Calculated properties

intermetallic Fe₄Co₃Pt in P4/mmm was studied in DFT (PBEsol), where its theoretical density equals 10.56 g cm⁻³, its mean nearest-neighbour (NN) spacing equals 2.452 Å, its cell length a equals 2.747 Å, its cell length c equals 12.39 Å and its average Pt-site bond length (8 nearest neighbors) equals 2.663 Å. strontium titanium oxide (SrTiO₃) in Amm2 was studied in DFT (PBEsol), where its theoretical density equals 5.154 g cm⁻³, its mean nearest-neighbour (NN) spacing equals 2.062 Å, its cell length a equals 3.889 Å, its unit-cell parameter b equals 5.511 Å, its cell length c equals 5.517 Å and its shortest interatomic distance involving Ti equals 1.895 Å. Measurements on SrTiO3 (Pm-3m) find a density of 5.13 g/cm³ (synthetic). SrSnO3 in Cmcm was studied in DFT (PBE), where its theoretical density equals 6.138 g cm⁻³, its mean nearest-neighbour (NN) spacing equals 2.197 Å, its cell length a equals 3.235 Å, its unit-cell parameter b equals 10.92 Å, its cell length c equals 7.793 Å and its shortest interatomic distance involving Sn equals 2.088 Å. Experimentally, SrSnO3 (perovskite, Pnma) has a density of 6.434 g/cm³ (from unit-cell volume). Within r2SCAN meta-GGA, silver gold selenide (AgAu₃Se₂) in R3̄m is found to have a theoretical density of 11.58 g cm⁻³, a mean nearest-neighbour (NN) spacing of 2.719 Å, a cell length a of 3.989 Å, a cell length c of 26.75 Å and a mean first-shell distance ⟨R⟩ for the Au site of 3.042 Å. Within rev-vdW-DF2, Ge2InGaTe5 in P3m1 is found to have a theoretical density of 6.324 g cm⁻³, a mean nearest-neighbour (NN) spacing of 2.889 Å, a cell length a of 4.201 Å, a cell length c of 16.63 Å and an average In-site bond length (6 nearest neighbors) of 3.018 Å. Within PBE+D3(BJ), Al₂TeSe in R3m is found to have a theoretical density of 3.941 g cm⁻³, a mean nearest-neighbour (NN) spacing of 2.548 Å, a cell length a of 3.903 Å and an average Al-site bond length (4 nearest neighbors) of 2.564 Å. yttrium indium aluminum nitride (YIn₂AlN₄) in I4̄m2 was studied in r2SCAN meta-GGA, where its theoretical density equals 6.796 g cm⁻³, its mean nearest-neighbour (NN) spacing equals 2.165 Å, its cell length a equals 4.646 Å, its cell length c equals 9.090 Å and its average In-site bond length (6 nearest neighbors) equals 2.346 Å. Within DFT (PBEsol), NaPF4 in Cmcm is found to have a theoretical density of 2.321 g cm⁻³, a mean nearest-neighbour (NN) spacing of 1.771 Å, a cell length a of 7.877 Å, a unit-cell parameter b of 6.597 Å, a cell length c of 7.157 Å and an average P-site bond length (4 nearest neighbors) of 1.694 Å. Within DFT (PBE), sodium bromide (NaBr) in Pm3̄m is found to have a theoretical density of 3.292 g cm⁻³, a mean nearest-neighbour (NN) spacing of 3.230 Å, a cell length a of 3.730 Å and an average Br-site bond length (8 nearest neighbors) of 3.230 Å. In the lab, NaBr (cubic, Fm-3m) shows a density of 3.21 g/cm³ (293 K). As2S3 in C2/m was studied in PBE+D3(BJ), where its theoretical density equals 3.993 g cm⁻³, its mean nearest-neighbour (NN) spacing equals 2.383 Å, its cell length a equals 12.85 Å, its unit-cell parameter b equals 3.573 Å, its cell length c equals 8.958 Å and its lattice parameter β (conventional cell) equals 95.77 °. When As2S3 (orpiment, P21/c) is measured, the density is 3.52 g/cm³ (calculated from unit cell, X-ray). InH₃O₃ in P6₃/m was studied in DFT (PBEsol), where its theoretical density equals 4.317 g cm⁻³, its mean nearest-neighbour (NN) spacing equals 1.162 Å, its cell length a equals 6.931 Å, its cell length c equals 3.066 Å and its average In-site bond length (12 nearest neighbors) equals 2.407 Å. When InH3O3 (Im-3) is measured, the density is 4.4 g/cm³. gallium aluminum antimonide (GaAl₄Sb₅) in Imm2 was studied in DFT (PBEsol), where its theoretical density equals 4.472 g cm⁻³, its mean nearest-neighbour (NN) spacing equals 2.663 Å, its cell length a equals 4.360 Å, its unit-cell parameter b equals 21.77 Å, its cell length c equals 6.151 Å and its average Sb-site bond length (4 nearest neighbors) equals 2.667 Å. rock-salt AgCl in Fm-3m (-1.6% uniaxial strain along [001]) was studied in DFT (PBE), where its theoretical density equals 5.415 g cm⁻³, its mean nearest-neighbour (NN) spacing equals 2.758 Å, its shortest center-to-vertex distance in the Ag coordination polyhedron equals 2.758 Å, its maximum distance from Ag to its first-shell neighbors equals 2.823 Å and its mean lateral strain ε_lat equals 0.707 %. Experimentally, unstrained AgCl (cerargyrite, Fm-3m) has a density of 5.56 g/cm³ (given as specific gravity). VMoSi4 in Cmmm was studied in DFT (PBEsol), where its theoretical density equals 5.551 g cm⁻³, its mean nearest-neighbour (NN) spacing equals 2.561 Å, its cell length a equals 4.466 Å, its unit-cell parameter b equals 7.789 Å, its cell length c equals 4.459 Å and its average V-site bond length (10 nearest neighbors) equals 2.579 Å. platinum mercury antimonide (PtHgSb₃) in I4mm was studied in PBE+D3(BJ), where its theoretical density equals 10.98 g cm⁻³, its mean nearest-neighbour (NN) spacing equals 2.848 Å, its cell length a equals 3.789 Å, its cell length c equals 16.03 Å and its average Hg-site bond length (9 nearest neighbors) equals 3.045 Å. cadmium mercury sulfide (CdHgS₂) in R3m was studied in r2SCAN meta-GGA, where its theoretical density equals 6.067 g cm⁻³, its mean nearest-neighbour (NN) spacing equals 2.555 Å, its cell length a equals 4.183 Å, its cell length c equals 20.43 Å and its average Cd-site bond length (4 nearest neighbors) equals 2.550 Å.